DFT results

Formula, Space group, System, Functional, Remark, Result
amorphous Al2O3 film surface with an areal OH density of 7.2/nm², -, "reaction O-[C2H5]* + MoO2Cl2 → O-MoOCl2(O[C2H5])* at a full inhibitor layer of iodoethane (bound by EtI + H* → C2H5* + HI; 4.5 per nm²), less one molecule per cell,, simulation cell cross-section 1.11 nm²", r²SCAN+rVV10, one patch of a glass that a learned potential made; the slab has a lower form, Bader charge on the reacting C atom in the transition state 0.11 e; Bader charge on the reacting Mo atom in the transition state 2.60 e
gaseous GaMe(CF3), -, name: methyl(trifluoromethyl)gallium, binary-encounter-Bethe (BEB) theory on Hartree-Fock orbitals with an ωB97M-V threshold, not checked against measurements, total electron-impact ionization cross section at 10 eV 0.222 Å²; total electron-impact ionization cross section at 12 eV 0.486 Å²; total electron-impact ionization cross section at 15 eV 0.998 Å²; total electron-impact ionization cross section at 20 eV 2.46 Å²; total electron-impact ionization cross section at 30 eV 5.39 Å²; total electron-impact ionization cross section at 50 eV 8.44 Å²
clean Ru(0001), -, "reaction [CH3O3S]* + Ru(tmm)(CO)3 → [CH3O3S]Ru(tmm)(CO)2* + CO (Ru(tmm)(CO)3 = tricarbonyl(trimethylenemethane)ruthenium) at a full inhibitor layer of methanesulfonic acid (bound by MeSO3H → CH3SO3* + ½ H2; 5.7 per nm²), less one molecule per cell,, simulation cell cross-section 1.57 nm²", r²SCAN+rVV10, -, Bader charge on the reacting O atom in the transition state -1.41 e; Bader charge on the reacting Ru atom in the transition state 0.91 e; Bader charge on the reacting C atom in the transition state 1.17 e
"freestanding Ga2O3 membrane with (100) faces and 6 cation layers, taken from the β polymorph (C2/m)", -, "hkl for a 12.2 × 3.0 × 5.8 Å cell, 2×1 in-plane cell, +1 NH3 per face per 35 Å²", r²SCAN+rVV10, not checked against measurements; sensitive to the arrangement of H; the k-mesh can miss a band edge, "mean electron affinity χ of the two faces, referenced to the bulk conduction band minimum 1.75 eV"
gaseous SiF2(NEtMe), -, name: (ethylmethylamido)difluorosilicon, binary-encounter-Bethe (BEB) theory on Hartree-Fock orbitals with an ωB97M-V threshold, not checked against measurements, total electron-impact ionization cross section at 10 eV 0.196 Å²; total electron-impact ionization cross section at 12 eV 0.514 Å²; total electron-impact ionization cross section at 15 eV 1.25 Å²; total electron-impact ionization cross section at 20 eV 3.60 Å²; total electron-impact ionization cross section at 30 eV 8.09 Å²; total electron-impact ionization cross section at 50 eV 12.4 Å²
gaseous MoHF2⁺, -, "triplet, cation of: difluorohydridomolybdenum", B2GP-PLYP-D3(BJ)//ωB97X-D3(BJ), "the singlet is spin-contaminated, so the true gap may differ much", ΔE_elec(singlet − triplet) 0.27 eV
"(101) facet of anatase TiO2, fluorinated with 10.3 F per nm²", -, "reaction Ti* + 4 F* + 4 HCl(g) → Ti vacancy + TiCl4(g) + 4 HF(g) at a top Ti atom (originally bonded to 4 O and 2 F), 1.16 nm^2 surface supercell", ωB97M-V//r²SCAN+rVV10, r2SCAN+rVV10 missed its lab check on which materials etch, "overall reaction energy, normalised to the number of atoms removed 4.57 eV"
gaseous Sn(OH)3, -, -, PBE0-D3(BJ), -, "dipole moment 1.90 D; HOMO energy, E_HOMO -6.86 eV; calculated frontier orbital energy gap 2.94 eV; E_ZPE 100.0 kJ mol⁻¹; entropy at 298 K and standard pressure 361 J/(mol K); wavenumber of the strongest IR-active mode in the harmonic approximation 3885 1/cm"
A-lanthanum oxide, -, "Ni incorporated on the La sublattice, ground-state structure at each charge state q", DD-r²SCAN, not checked against measurements, "relaxation volume at charge -2, Fermi level at the top of the valence band 2.9 Å^3; defect relaxation volume in charge state -2 at EF = E_CBM 1.9 Å^3"
WCl6 adsorbed on bare Co(0001), -, "coverage 1.19 per nm², intact", rev-vdW-DF2, "the same calculation in r2SCAN+rVV10 missed its lab check; partly dissociated, with a bond stretched by over 18%; at best metastable, as a reacted form is lower in r2SCAN+rVV10", "energy of adsorption, negative when adsorption is favorable -2.56 eV"
hydroxylated (101) face of α-cristobalite SiO2 with 4.9 OH nm⁻² present as single silanols, -, "band of the symmetric Si-H stretch of SiH2 bonded to I and O (one mode per cell) at the reacting site before the step O-SiH2I* + H2O → O-SiH2(OH)* + HI (earlier: SiH2I2 binds at O-H and loses I as HI), supercell cross-section 1.6 nm²", r²SCAN+rVV10, -, "average interatomic distance in the bonds that stretch 1.472 Å; k∥ (Cartesian, interatomic, along the bond) 17.8 eV/Å²"
reaction RuCp2* → Ru(cyclo[CCHCHCHCH])(Cp)* + H* on Al-terminated RuAl(100), -, -, RPBE//rev-vdW-DF2, this method puts whole depositions too far uphill, reaction energy at infinite separation of the adsorbed species -0.80 eV
CH3 adsorbed on Ru/Si-terminated CsCl-type RuSi(110), -, -, optB88-vdW//rev-vdW-DF2, the same calculation in rev-vdW-DF2 missed its lab check on binding energies, harmonic Gibbs free energy of adsorption at 10 Pa and 200 °C -0.61 eV; harmonic Gibbs free energy of adsorption at 10 Pa and 300 °C -0.39 eV; harmonic Gibbs free energy of adsorption at 10 Pa and 400 °C -0.17 eV
the gas-phase reaction CoCp(CO)2 + NH3 → Co(NH2)(CO)2 + CpH, -, -, ωB97M-V, -, "magnitude of the imaginary vibrational frequency at the first-order saddle point 432 1/cm; N···H separation in the TS structure for the bond undergoing scission 1.683 Å; Co···C separation in the TS structure for the bond undergoing scission 3.327 Å; r‡(C···H), forming 1.189 Å; r‡(Co···N), forming 1.893 Å"
amorphous In-Ga-Zn-O (In:Ga:Zn = 2:1:1), -, "O atom (bonded to 3 In and 1 Zn; 3.87 Å from the defect) at an O vacancy (charge 0; the missing O was bonded to 2 In, 1 Ga and 1 Zn; nearest metals Zn at 1.4 Å, In at 2.3 Å, In at 2.4 Å, Ga at 2.4 Å and Zn at 3.5 Å)", r2SCAN meta-GGA, such values missed their lab check; a learned potential made the glass; it may ionize in a larger cell, C_Q (e²qQ/h) of ¹⁷O 2.31 MHz; asymmetry parameter η of the electric field gradient tensor 0.71
isolated system of one neutral potassium atom and one neutral ruthenium atom, -, "lowest-energy state found, zero impact parameter, as a function of c.m. collision energy", scalar-relativistic MP2, not checked against measurements, apsis of the collision at 10 eV 1.520 Å; apsis of the collision at 30 eV 1.295 Å; apsis of the collision at 100 eV 1.026 Å; apsis of the collision at 300 eV 0.803 Å; apsis of the collision at 1000 eV 0.571 Å; apsis of the collision at 3000 eV 0.3906 Å
"hydroxylated monoclinic HfO2(-111) surface with terminal and bridging OH densities of 2.3 and 2.3 nm⁻², respectively", -, "reaction O-H* + Hf(NEtMe)4 → O-Hf(NEtMe)3* + HNEtMe (first ligand exchange), periodic surface cell, 1.31 nm²", rev-vdW-DF2//r²SCAN+rVV10, not checked against measurements, "binding energy before reaction (negative if bound) -1.92 eV; reaction energy with both reactants and products at infinite separation -2.71 eV; overall reaction energy at the best site found, separated reactants to separated products -2.78 eV; ΔE_rxn from the separated reactants to the adsorbed products, prior to desorption -2.51 eV"
In-Ga-O in the amorphous phase (In:Ga at. ratio 2:1), -, "In atom (with a share of the trapped electrons; neighbours O at 2.10, 2.18 and 2.40 Å; H at 2.11 Å; nearest metal In at 2.82 Å; 1.4 Å from the defect) at an O vacancy holding one H (charge -1; as H on metal; the missing O was bonded to 2 In and 1 Ga; nearest metals In at 1.4 Å, In at 1.9 Å, Ga at 2.2 Å, In at 3.4 Å and In at 3.4 Å)", r2SCAN meta-GGA, "not checked against measurements; a learned potential made the glass; metals trap two of the electrons, and in HSE06 such forms are almost never as stable as charge +1; without the cell's charged background, about 0.2 eV higher per unit of positive charge; with the core hole its sign may differ", initial-state indium 1s core-electron binding energy minus its mean value in the film without defects 0.51 eV; initial-state In 1s core-level shift (CLS) from the same atom's binding energy in the pristine structure 1.09 eV
α-gallium nitride, -, "nitrogen–gallium divacancy (V_N–V_Ga), charge +3, spin 3/2, about Cs symmetry, nucleus: Ga with 4 N at 1.93 to 1.94 Å, 1.94 Å from the atom with the most spin, mean of 2 alike, the higher in isotropic coupling's size of 2 such", r²SCAN on HSE06 geometries, a state with opposed spins is lower; the ground state is unsure, ⁶⁹Ga nuclear quadrupole coupling eQV_zz/h 11.0 MHz; net spin within the atom's Voronoi cell -0.006 electrons
amorphous In-Zn oxide (In:Zn = 2:1), -, "O vacancy (charge +1; the missing O was bonded to 3 In; nearest metals In at 1.9 Å, In at 2.1 Å, In at 2.2 Å, Zn at 3.5 Å and Zn at 3.6 Å)", LAK on r²SCAN geometries, not checked against measurements; a learned potential made the glass; the structure isn't a minimum in HSE06; it may ionize in a larger cell; this form is never the stable one in HSE06, "standard deviation of the full EPR spectrum due to In, Ga and H hyperfine splittings 219.9 mT; root-mean-square width of the entire electron spin resonance spectrum arising from indium, gallium and hydrogen hyperfine interactions (neglecting the nucleus that broadens it most) 53.4 mT; spin-density participation ratio normalised to a cell of about 170 atoms 0.073"
Ni/Si-terminated NiSi(111) with adsorbed SiH2I2, -, -, RPBE//rev-vdW-DF2, "the same calculation in rev-vdW-DF2 missed its lab check; some starts fell apart, so it may be short-lived", "Ead (negative = bound) 0.23 eV; formation energy relative to HI(g), SiH4(g) and H2(g) -1.00 eV"
amorphous In-Ga-Zn-O (In:Ga:Zn = 3:1:1), -, "Zn atom (bonded to 4 O; 2.89 Å from the defect) at interstitial H (charge -1; as H on metal; nearest metals In at 1.9 Å, In at 2.0 Å, In at 2.7 Å, Zn at 2.9 Å and In at 3.2 Å)", r2SCAN meta-GGA, "not checked against measurements; a learned potential made the glass; usually not the lowest form at this charge; includes a lasting rearrangement of the glass; without the cell's charged background, about 0.2 eV higher per unit of positive charge; with the core hole its sign may differ", initial-state zinc 1s core-electron binding energy minus its mean value in the film without defects -0.28 eV; initial-state Zn 1s core-level shift (CLS) from the same atom's binding energy in the pristine structure -0.05 eV
isolated system of one neutral neon atom and one neutral bismuth atom, -, "lowest state found, repulsive part of V(R), classical collision of moving Ne with stationary Bi, lab-frame projectile energy", scalar-relativistic r²SCAN, not checked against measurements, nuclear contribution to the stopping cross section at 110 eV 67.0 eV Å²; nuclear contribution to the stopping cross section at 329 eV 122 eV Å²; nuclear contribution to the stopping cross section at 1097 eV 207 eV Å²; nuclear contribution to the stopping cross section at 3290 eV 306 eV Å²
vacant O site near the boundary between non-crystalline Al2O3 and non-crystalline InGaZnO4, -, "at a depth of 2.0 Å in amorphous Al2O3 from interface 2, 2-fold coordinated by Al", HSE06 hybrid DFT, one site in one model; one charge is only metastable; not converged with the cell's size; a lower structure may be missing; this method missed its lab check, "Fermi level above the amorphous InGaZnO4 VBM at which charge states +2 and +1 have equal formation energy 4.83 eV; separation between the amorphous InGaZnO4 conduction-band edge and the +2/+1 trap level, EC − Et -2.21 eV; Fermi level above the amorphous Al2O3 VBM at which charge states +2 and +1 have equal formation energy 4.63 eV; separation between the amorphous Al2O3 conduction-band edge and the +2/+1 trap level, EC − Et 0.81 eV; Fermi level above the amorphous InGaZnO4 VBM at which charge states +2 and 0 have equal formation energy 3.85 eV; separation between the amorphous InGaZnO4 conduction-band edge and the +2/0 trap level, EC − Et -1.23 eV"
"bare silicon (001) wafer surface, 2×1 reconstructed", -, "reaction C2H4(g) → C2H4* (addition to dangling bonds; one C atom bonds to each site) at the two atoms of one dimer (bare Ge and bare Ge), periodic surface cell, 2.36 nm²", rev-vdW-DF2//r²SCAN+rVV10, r2SCAN+rVV10 missed its lab check on barriers, barrier height referenced to the adsorbed state 0.31 eV; transition-state energy relative to the separated reactants -0.39 eV; reverse activation barrier Ea(rev) 0.73 eV
gaseous Co(CO)3(NO), -, name: tricarbonyl(nitrosyl)cobalt, ωB97X-D3(BJ), -, ZPE correction 0.869 eV
clean W(110), -, "reaction [C5HF6O2]* + Mo(CO)6 → [C5HF6O2]Mo(CO)5* + CO at a full inhibitor layer of hexafluoroacetylacetone (enol) (bound by Hhfac → C5HO2F6* + ½ H2; 2.0 per nm²), simulation cell cross-section 1.48 nm²", r²SCAN+rVV10, not checked against measurements; the top may be a constrained point on the way into the layer, transition-state energy relative to the separated reactants 0.01 eV
"GaN:Sc (29.2 cat%), layered hexagonal structure with the layers fixed flat", -, "zero pressure, one Ga34Sc14N48 SQS", GGA-PBEsol, not checked against measurements, relative energy with respect to the wurtzite phase 215.6 meV per formula unit
*CHOH → *HCO + *H over Mo(111), -, -, rev-vdW-DF2, this method missed its lab check, activation energy from the adsorbed reactant 0.38 eV
orthorhombic iridium monosilicide (IrSi), Pnma, "N interstitial defect, NH3/H2 atmosphere at 1 bar per gas, in the absence of compound formation", RPBE on rescaled r²SCAN geometries, not checked against measurements, log₁₀ solubility of N (N/host atomic ratio) at 100 °C -34.8; log₁₀ solubility of N (N/host atomic ratio) at 400 °C -19.0; log₁₀ solubility of N (N/host atomic ratio) at 800 °C -11.4
gas-phase reaction Zr(iBu)(NMe2)3 → Zr(NMe2)3 + iBu, -, -, ωB97M-V//PBE0-D3(BJ), not checked against measurements, bond strength as the dissociation enthalpy at T = 298 K 299.0 kJ mol⁻¹; ΔGr at 298 K and 1 bar 241 kJ mol⁻¹; ΔGr at 500 K and 1 bar 200 kJ mol⁻¹; ΔGr at 700 K and 1 bar 158 kJ mol⁻¹
intermediate in the aqueous cleavage of the Si-O bond of Si((CH2)3NH2)(OH)2-OSiH3 (a cluster model of a low-k film or a silane's monolayer) by HF2⁻, -, "3 further explicit waters, etchant at 1 mol/L, associative path; at this point: adduct", ωB97M-V/SMD//B3LYP-D4, -, Si-O Wiberg bond order (bond to the leaving group) 0.48; intrinsic atomic orbital partial charge on the central silicon atom 1.80 e; net atomic charge of the leaving O from IAO population analysis -1.03 e; Wiberg bond index of the newly formed Si–F bond 0.45